Compound; Method; Remark; Result
the reaction IrCl(CO)3* + SiI3* → Ir(CO)3* + SiClI3* on Si-terminated IrSi(011) (axes b < a < c); rev-vdW-DF2; further bonds break past the saddle; "Ir-Cl distance in the transition state (breaking bond) 2.83 Å; Cl-Si distance in the transition state (forming bond) 2.93 Å; magnitude of the transition state's imaginary frequency (rigid slab) 100 cm-1; net Bader charge on the adsorbate in the transition state -0.54 e; zero-point correction to the forward barrier -0.01 eV"
IrCl_ads → Ir_ads + Cl_ads on the (111) surface of iridium; rev-vdW-DF2; -; "Ir-Cl distance in the transition state (breaking bond) 3.48 Å; magnitude of the transition state's imaginary frequency (rigid slab) 79 cm-1; net Bader charge on the adsorbate in the transition state -0.41 e; zero-point correction to the forward barrier -0.01 eV"
IrCl* -> Ir* + Cl* on IrAl(110) terminated by both Al and Ir; rev-vdW-DF2; -; "Ir-Cl distance in the transition state (breaking bond) 3.01 Å; magnitude of the transition state's imaginary frequency (rigid slab) 75 cm-1; net Bader charge on the adsorbate in the transition state -1.54 e; zero-point correction to the forward barrier -0.01 eV"